Calculated properties

According to BEEF-vdW, LiSr2TaO5 (space group Ima2) has a net moment of 0.00 μB per atom.

At the HSEsol level, Be4BPS4 (space group R3m, no. 160) shows a net moment of 0.00 μB per atom.

At the PBEsol level, trihafnium tetranitride (Hf3N4) (space group Imma, no. 74) shows a net moment of 0.00 μB per atom.

At the r²SCAN level, Ca2Sr2Ba2H7Cl4F (space group Pccm, no. 49) shows a net moment of 0.00 μB per atom.

According to r²SCAN, Co16Ta3 (space group P6_3/m, no. 176) has a net moment of 0.89 μB per atom.

According to r2SCAN+rVV10, AuZn4LiSi4F30 (space group P-1, no. 2) has a net moment of 0.00 μB per atom.

At the r²SCAN level, BaNb16V9Cr12Si8 (space group P-6m2) shows a net moment of 0.01 μB per atom.

At the r2SCAN+rVV10 level, OsRe16WAs42 (space group Cm, no. 8) shows a net moment of 0.00 μB per atom.

At the r²SCAN level, Pd2B (space group Pbcn) shows a net moment of 0.00 μB per atom.

According to r²SCAN, PbTeI6 (space group P-31c, no. 163) has a net moment of 0.00 μB per atom.

At the r2SCAN+rVV10 level, IrEu3C4 (space group C2/m, no. 12) (remark: the magnetic order is undecided) shows a net moment of 2.65 μB per atom.

At the r²SCAN level, base-centered orthorhombic (BCO) titanium nickelide shows a net moment of 0.00 μB per atom.